DFT results

When a neutral vacant Ga site (site 3 of 4) in tetragonal Y₂ScGa₉ (P4/mmm) (48 atoms per supercell, pure elements as reference) is calculated with DFT-PBEsol, the formation energy is 1.00 eV.
We ran DFT-PBEsol on a neutral interstitial O atom in hexagonal BaPdGa (P6₃/mmc) (24 atoms per supercell, pure elements as reference) and found that its formation energy is -3.54 eV.
We ran rev-vdW-DF2 on a neutral vacant S site (site 4 of 8) in trigonal TaWV₂S₈ (P3m1) (36 atoms per supercell, pure elements as reference) and found that its formation energy is 3.52 eV.
When a neutral Ga antisite on the In site (site 1 of 4) in triclinic ordered In₀.₅Ga₀.₅P₀.₇₅As₀.₂₅ (P1) (32 atoms per supercell, pure elements as reference) is calculated with revTPSS (remark: doubtful: it includes the strain energy of another functional's geometry), the formation energy is -0.43 eV.
We ran PET-MAD-S 1.6 (machine-learned potential) on a neutral Y-on-Rh antisite (site 2 of 2) in Y4Rh3Au (P4/mmm) (32-atom cell, from the pure elements) and found that its formation energy is 3.41 eV.
When a neutral Y interstitial in Y3RhSi3 (P-1) (28-atom cell, from the pure elements) is calculated with r2SCAN+SOC (remark: doubtful: it includes the strain energy of another functional's geometry), the formation energy is 4.28 eV.
When a neutral In-on-Au antisite (next to 4 Ag and 4 In) in Au3Ag2In4 (P3m1) (36-atom cell, from the pure elements) is calculated with r2SCAN+SOC (remark: doubtful: it includes the strain energy of another functional's geometry), the formation energy is 0.45 eV.
We ran DFT-r2SCAN on a neutral Sb vacancy (5-fold site) in Sr2MgPd4Sb3 (P-4m2) (30-atom cell, from the pure elements) and found that its formation energy is 2.81 eV.
When a neutral Al vacancy (next to 6 Al, 1 Pt and 7 Rh) in Rh5PtAl6 (Cmmm) (36-atom cell, from the pure elements) is calculated with vdW-DF (remark: doubtful: it includes the strain energy of another functional's geometry), the formation energy is 1.53 eV.
We ran DFT-r2SCAN on a neutral Sc-on-Ag antisite in ScAgZn2 (Fm-3m) (32-atom cell, from the pure elements) and found that its formation energy is 0.02 eV.
We ran GAM on a neutral interstitial F atom in monoclinic CdZnGeO₄ (Cm) (28 atoms per supercell, pure elements as reference) (remark: doubtful: it includes the strain energy of another functional's geometry) and found that its formation energy is -0.33 eV.
We ran DFT-r2SCAN on a neutral Rb vacancy in Cs3RbCu2P2 (Pm) (32-atom cell, from the pure elements) and found that its formation energy is 0.81 eV.